Q: What does transition-state theory on optB88-vdW//r²SCAN+rVV10 give for the reaction O-H* + HfCp(NMe2)3 → O-Hf(C5H5)(NMe2)2* + HNMe2 (HfCp(NMe2)3 = (cyclopentadienyl)tris(dimethylamido)hafnium) at a full inhibitor layer of bis(dimethylamino)dimethylsilane (bound by SiMe2(NMe2)2 + H* → SiC4H12N* + C2H7N; 2.1 per nm²) on OH-terminated amorphous SiO$_{2}$ (4.1 OH nm⁻²) (1.45 nm² surface unit cell, gas-phase pressure of 10 Pa) (remark: not checked against measurements; an unconfirmed saddle; one patch of a glass that a learned potential made; the slab has a lower form; with estimated vibrations)?
A: The Arrhenius activation energy of the reaction from the adsorbed state (250 °C) is 0.77 eV, the log10 of the rate constant of the reaction from the adsorbed state in s⁻¹ (250 °C) is 2.4 and the log10 of the reaction probability per collision (250 °C) is -7.0.